[r²SCAN] Sc2AlO3N (R3m): net magnetic moment μ = 0.00 μ_B/atom
[r2SCAN+rVV10] LiCaI3 (R3c): net magnetic moment μ = 0.00 μ_B/atom
[r²SCAN] GdCu4Al8 (I4/mmm): net magnetic moment μ = 0.00 μ_B/atom
[r2SCAN+U] Na2MnF5 (P4/m): net magnetic moment μ = 0.00 μ_B/atom
[r²SCAN] LiAlH4 (P3_121): net magnetic moment μ = 0.00 μ_B/atom
[r²SCAN] Nb2Ni3CdSn3 (C222): net magnetic moment μ = 0.00 μ_B/atom
[r²SCAN] Lu6MoSb2 (P-62m): net magnetic moment μ = 0.00 μ_B/atom
[HSEsol] Li2Se (P4/nmm): net magnetic moment μ = 0.00 μ_B/atom